Simulation summary

We ran r2SCAN ΔSCF on r2SCAN+rVV10 geometries on a Ga atom (in C4H10Ga; bonded to 2 C, and to 2 O of the surface) of the adsorbed product of the step O-H* + GaEt3 → O-GaEt2* + C2H6 on hydroxyl-covered β-Ga2O3(010) slab with 5.8 terminal and 5.8 bridging OH per nm² of surface (surface coverage 0.73 nm⁻²) (remark: not checked against measurements; the product may have lower forms) and found that its core-electron binding-energy shift, Ga 2p3/2, relative to Ga bonded to 3 C in GaEt3 gas is -0.75 eV, its initial-state part of the Ga 2p3/2 shift (relative to Ga bonded to 3 C in gaseous GaEt3) is 0.08 eV and its final-state (screening) part of the Ga 2p3/2 shift (relative to Ga bonded to 3 C in gaseous GaEt3) is -0.83 eV.